CuGeP2 in #122 / r2SCAN meta-GGA / absorption of a small sphere in water (400 to 700 nm) 13 μm²/μm³ / absorption of a small sphere in water (700 to 1350 nm) 16 μm²/μm³
BaCaAuTe3 in Cmcm / r2SCAN+rVV10 / absorption of a small sphere in water (400 to 700 nm) 3.3 μm²/μm³ / absorption of a small sphere in water (700 to 1350 nm) 13 μm²/μm³
NaPd2PtSi2 (sodium palladium platinum silicide) in #44 / r2SCAN meta-GGA / absorption of a small sphere in water (400 to 700 nm) 21 μm²/μm³ / absorption of a small sphere in water (700 to 1350 nm) 5.3 μm²/μm³
intermetallic La2Pt4Zn5 in #69 / r2SCAN meta-GGA / absorption of a small sphere in water (400 to 700 nm) 19 μm²/μm³ / absorption of a small sphere in water (700 to 1350 nm) 5.6 μm²/μm³
zeta-V4C3 / r2SCAN meta-GGA / absorption of a small sphere in water (400 to 700 nm) 13 μm²/μm³ / absorption of a small sphere in water (700 to 1350 nm) 3.7 μm²/μm³
Mg2NiSi (magnesium nickel silicide) in #194 / r2SCAN meta-GGA / absorption of a small sphere in water (400 to 700 nm) 12 μm²/μm³ / absorption of a small sphere in water (700 to 1350 nm) 6.0 μm²/μm³
Zr5ZnSb2 in I4/mcm / r2SCAN meta-GGA / absorption of a small sphere in water (400 to 700 nm) 19 μm²/μm³ / absorption of a small sphere in water (700 to 1350 nm) 5.4 μm²/μm³
LuPdAs (lutetium palladium arsenide) in #189 / r2SCAN meta-GGA / absorption of a small sphere in water (400 to 700 nm) 11 μm²/μm³ / absorption of a small sphere in water (700 to 1350 nm) 3.0 μm²/μm³
intermetallic Tm2Pd2In in #127 / r2SCAN meta-GGA / absorption of a small sphere in water (400 to 700 nm) 21 μm²/μm³ / absorption of a small sphere in water (700 to 1350 nm) 5.6 μm²/μm³
Cu2AuSi (copper gold silicide) in #25 / r2SCAN meta-GGA / absorption of a small sphere in water (400 to 700 nm) 19 μm²/μm³ / absorption of a small sphere in water (700 to 1350 nm) 3.3 μm²/μm³
intermetallic CaRh2Sn in #123 / r2SCAN meta-GGA / absorption of a small sphere in water (400 to 700 nm) 20 μm²/μm³ / absorption of a small sphere in water (700 to 1350 nm) 4.9 μm²/μm³
BaOsH9 (barium osmium hydride) in #194 / r2SCAN meta-GGA / absorption of a small sphere in water (400 to 700 nm) 16 μm²/μm³ / absorption of a small sphere in water (700 to 1350 nm) 19 μm²/μm³
intermetallic PtAu6Zn in #139 / r2SCAN meta-GGA / absorption of a small sphere in water (400 to 700 nm) 23 μm²/μm³ / absorption of a small sphere in water (700 to 1350 nm) 4.8 μm²/μm³
intermetallic LaAg7Al5 in #44 / r2SCAN meta-GGA / absorption of a small sphere in water (400 to 700 nm) 16 μm²/μm³ / absorption of a small sphere in water (700 to 1350 nm) 3.7 μm²/μm³
intermetallic Mg5ZnSn in #123 / r2SCAN meta-GGA / absorption of a small sphere in water (400 to 700 nm) 7.7 μm²/μm³ / absorption of a small sphere in water (700 to 1350 nm) 3.6 μm²/μm³
intermetallic TiCoGa5 in #123 / r2SCAN meta-GGA / absorption of a small sphere in water (400 to 700 nm) 11 μm²/μm³ / absorption of a small sphere in water (700 to 1350 nm) 5.8 μm²/μm³
intermetallic Fe3Rh2 in #123 / r2SCAN meta-GGA / absorption of a small sphere in water (400 to 700 nm) 9.9 μm²/μm³ / absorption of a small sphere in water (700 to 1350 nm) 5.1 μm²/μm³
Ca8Ag2Au in C2/m / r2SCAN meta-GGA / absorption of a small sphere in water (400 to 700 nm) 70 μm²/μm³ / absorption of a small sphere in water (700 to 1350 nm) 5.2 μm²/μm³
Y2FeRh2Ir2B4 in #69 / r2SCAN meta-GGA / absorption of a small sphere in water (400 to 700 nm) 15 μm²/μm³ / absorption of a small sphere in water (700 to 1350 nm) 3.9 μm²/μm³
BaLaPt2 in P4/mmm / r2SCAN meta-GGA / absorption of a small sphere in water (400 to 700 nm) 14 μm²/μm³ / absorption of a small sphere in water (700 to 1350 nm) 8.1 μm²/μm³
Y2Ru3PtSi4 (yttrium ruthenium platinum silicide) in #115 / r2SCAN meta-GGA / absorption of a small sphere in water (400 to 700 nm) 19 μm²/μm³ / absorption of a small sphere in water (700 to 1350 nm) 6.5 μm²/μm³
Ti3Rh2Cu in P4/mmm / r2SCAN meta-GGA / absorption of a small sphere in water (400 to 700 nm) 14 μm²/μm³ / absorption of a small sphere in water (700 to 1350 nm) 5.2 μm²/μm³
Y2Ir3AuSi4 (yttrium iridium gold silicide) in #115 / r2SCAN meta-GGA / absorption of a small sphere in water (400 to 700 nm) 24 μm²/μm³ / absorption of a small sphere in water (700 to 1350 nm) 5.7 μm²/μm³
NiAs-type CuSn in P63/mmc / r2SCAN meta-GGA / absorption of a small sphere in water (400 to 700 nm) 9.2 μm²/μm³ / absorption of a small sphere in water (700 to 1350 nm) 2.7 μm²/μm³